Computed values

| Crystal | Space group | Case | Functional | Remark | Result |
|---|---|---|---|---|---|
| reaction Ru(EtCp)2(g) + 28 H2O(g) → Ru(s) + 14 CO2(g) + 37 H2(g) | - | - | ωB97M(2) with measured sublimation enthalpies | the same calculation in ωB97M-V missed its lab check | change in enthalpy on reaction, ΔH, at 298 K 12.25 eV |
| a-InGaZnO4 at a low density of 5.53 g/cm³ | - | Zn atom (bonded to 4 O and 1 H; to 4 O without the defect; 1.79 Å from the defect) at an O vacancy holding one H (charge +1; as H on metal; the missing O was bonded to 1 Ga and 2 Zn; nearest metals Ga at 1.7 Å, Zn at 1.8 Å, Zn at 2.4 Å, Zn at 3.3 Å and Zn at 3.4 Å) | LAK on r2SCAN geometries | such values missed their lab check; a learned potential made the glass | ⁶⁷Zn NMR quadrupolar coupling parameter C_Q -11.0 MHz |
| Rh | Fm-3m, #225 | one iodine atom captured by a single vacancy, equilibrated vacancies, P_HI = P_H2 = 1 bar, provided no compound phase forms | r2SCAN+rVV10 on rescaled r2SCAN geometries | not checked against measurements | log₁₀ solubility of I (I/host atomic ratio) at 100 °C -37.0; log₁₀ solubility of I (I/host atomic ratio) at 400 °C -22.7; log₁₀ solubility of I (I/host atomic ratio) at 800 °C -16.1 |
| gas-phase dissociative ionization e⁻ + TaF5(PMe3) → TaF5⁺ + PMe3 + 2 e⁻ | - | - | ωB97M-V//ωB97X-D3(BJ) | not checked against measurements | minimum energy thermochemically required for the reaction at 0 K 14.62 eV |